Simulation summary

Ga3P2As in P3m1, (11-20) surface, 7.8 Å film by PBEsol+D3 (remark: doubtful: it includes the strain energy of another functional's geometry) → surface energy γ 0.95 J m⁻²
SiC in Cm, (010) surface, 5.8 Å film by RPBE (remark: doubtful: it includes the strain energy of another functional's geometry) → surface energy γ 0.19 J m⁻² [experimental value: SiC (phase not stated): mean surface energy 2.8 J/m² (ceramic)]
TiO2-II in Pbcn, (100) surface, 9.1 Å film by DFT (PBEsol) → surface energy γ 1.30 J m⁻² [experimental value: TiO2 (rutile, P42/mnm): mean surface energy 2.2 J/m² (calorimetry)]
Hg₂SSe(112̄0) slab in P3m1, no. 156, 4.3 Å thick film by DFT (PBE) (remark: doubtful: it includes the strain energy of another functional's geometry) → surface energy γ 0.07 J m⁻²
NaCuSe(100) slab in P4/nmm, no. 129, 6.0 Å thick film by DFT (r2SCAN) → surface energy γ 0.45 J m⁻²
NaLaGa₈(010) slab in C2/m, no. 12, 4.4 Å thick film by PET-OMAD-S (machine-learned potential) → surface energy γ 0.70 J m⁻²
AlSb in F-43m, (110) surface, 4.4 Å film by DFT (r2SCAN) → surface energy γ 0.54 J m⁻²
MoAs₂(100) slab in I4/mmm, no. 139, 5.0 Å thick film by DFT (PBEsol) → surface energy γ 1.13 J m⁻²